Simulation summary

When K4Au7Ge2 [R-3m] (r2SCAN structure) is calculated with PBEsol + Boltzmann transport with a constant mean free path (remark: not checked against measurements), the three-axis-averaged transverse orbital Δρ/ρ(0) at Bℓ = 100 T nm (ℓ the mean free path) is 2.2 %, the three-axis-averaged transverse orbital Δρ/ρ(0) at Bℓ = 1000 T nm (ℓ the mean free path) is 49 %, the relative resistivity change from orbital motion in a longitudinal magnetic field, averaged over three axes at Bℓ = 100 T nm is 1.3 % and the relative resistivity change from orbital motion in a longitudinal magnetic field, averaged over three axes at Bℓ = 1000 T nm is 34 %.
When an Al atom (bonded to 4 O at 1.81 to 2.05 Å and 1 N at 1.90 Å; bonded to the added N; 2.1 Å into the amorphous Al2O3 from the interface) at an O vacancy with added NH (charge 0; at the interface) in a stack of a-Al2O3 on a-InGaZn4O7 is calculated with r2SCAN ΔSCF on HSE06 geometries (remark: atoms' shifts narrowly missed their lab check; one small model of the interface; includes a wider rearrangement of the stack; atoms move off their sites; the frozen core made Al's shifts 12% off in test molecules), the E_B(Al 2p, with defect) − E_B(Al 2p, same atom without defect) is -0.41 eV.